First-principles data

* rhombohedral Cr2Ti3 (space group R-3m, No. 166), in the Ti3Mo2 lattice: SOGGA11 density of states N(E) averaged over approximately EF ± 0.2 eV 1.041 states/eV per atom